Compound & Symmetry & System & Functional & Result \\
\hline
CaLa$_2$TiO$_6$ & P2$_1$/c & - & r2SCAN+rVV10 & crystal density 5.70 g/cc; E$_{coh}$ per atom 6.91 eV/atom \\
Mo$_{12}$CrSi$_{23}$ & P1 & - & HSE06 & calculated E$_g$ 0.00 eV \\
Ti3ReRh2 & P4/mmm & - & r2SCAN & volume per atom 14.9 Å3/atom \\
FeCo$_3$ & Pm$\bar{3}$m & isolated As solute atom & r2SCAN & E$_{sol}$(As) 0.18 eV; solution energy of As at the solubility limit 0.60 eV; relaxation volume of the As solute 2.1 Å³ \\